## interstitial hydrogen near the Si₂N₂O/Si(001) heterointerface, 2.7 Å into the Si from interface 1, bonded to 1 N at charge +1, bonded to 1 Si at charge -1, Fermi level at the VBM of Si, against H2 molecules
DFT-HSE06 results
remark: one site in one model; not checked against measurements
E_form(q = 0): 1.46 eV
E_form(q = -1): 2.12 eV

## CH2CH2OH adsorbed on Ru(0001) precovered with 1.3 dmpd per nm², 1.59 nm² cell, dmpd: 2,4-dimethylpentadienyl
optB88-vdW//rev-vdW-DF2 results
remark: the same calculation in rev-vdW-DF2 missed its lab check on clean surfaces
formation energy relative to CH₄(g), H₂O(g) and H₂(g): 1.28 eV

## NH₂ adsorbed on (211)-oriented iridium after prior adsorption of 1.6 C₅H₅ groups per nm², surface cell area 1.82 nm²
rev-vdW-DF2 results
remark: this method missed its lab check on clean surfaces
reaction energy of formation from gaseous NH₃ and gaseous H₂: -1.11 eV

## OOH adsorbed on Rh(111) with an Cl precoverage of 6.0 nm⁻², surface cell area 1.01 nm²
rev-vdW-DF2 results
remark: this method missed its lab check on clean surfaces; an adsorbed state may be short-lived
reaction energy of formation from gaseous H₂O and gaseous H₂: 3.48 eV

## atomic Ni adsorbed on Ni-terminated δ-Ni2Si(100) (axes b < a < c) precovered with 1.9 PF3 per nm², surface cell area 1.05 nm²
optB88-vdW//rev-vdW-DF2 results
remark: the same calculation in rev-vdW-DF2 missed its lab check on clean surfaces
formation energy relative to Ni(s): 0.04 eV
change in adsorbate binding energy from the clean surface (positive = weakened, negative = strengthened): 0.02 eV

## surface-bound Al(CH₃)₂ on aluminum-terminated Ni₂Al₃(101̄1)
optB88-vdW//rev-vdW-DF2 results
remark: the same calculation in rev-vdW-DF2 missed its lab check
ΔEf (vs. Al(s), CH₄(g), H₂(g)): 0.30 eV

## near-interfacial C_i defect in the SiO₂-on-4H-SiC(112̄0) structure, 0.7 Å into the 4H-SiC from interface 2, bonded to 1 C + 3 Si at charge +2, bonded to 1 C + 3 Si at charge -2, Fermi level at the VBM of 4H-SiC, against graphite
HISS results
remark: one site in one model; not converged with the cell's size; its depth differs with its charge; not checked against measurements
E_form(q = +2): -0.28 eV

## O(ads) on Mo(110) precovered with acac (C5H7O2) at 2.3 ligands/nm², 1.75 nm² cell, acac: acetylacetonate
rev-vdW-DF2 results
remark: this method missed its lab check on clean surfaces; the layer has a lower arrangement that the search missed
reaction energy of formation from gaseous H₂O and gaseous H₂: -1.80 eV